{"compound": "SnHf2C MAX phase", "method": "DFT-PBEsol", "mean density of states in a window of roughly ±0.2 eV centred on EF [states/eV per atom]": 0.365}
{"compound": "LiTaOsSn", "space_group": "F-43m", "method": "DFT (r2SCAN)", "average electron effective mass [mₑ]": 0.42}
{"compound": "rhombohedral BaS2O6", "space_group": "R3", "system": "on the lattice of CaS2O6", "method": "SevenNet-0+D3(BJ) (machine-learned potential)", "remark": "without LO-TO splitting", "highest Γ-point phonon frequency [cm⁻¹]": 1185}
{"compound": "hexagonal IrY", "space_group": "P63/mmc", "method": "optB88-vdW", "E_f [eV per atom]": -0.85, "lab value": "IrY (phase not stated): formation enthalpy = -132 kJ/mol (298 K, high temperature calorimetry)"}